bulk diffusion of O in Ir; GGA-PBEsol (remark: the same calculation in r2SCAN missed its lab check); Em of interstitial O 2.35 eV
O diffusion along the Σ17 (530)[001] symmetric tilt grain boundary in bcc Mo; GGA-PBEsol (remark: the same calculation in r2SCAN missed its lab check); diffusion barrier of interstitial O along [001] 1.13 eV; diffusion barrier of interstitial O along [35̄0] 1.31 eV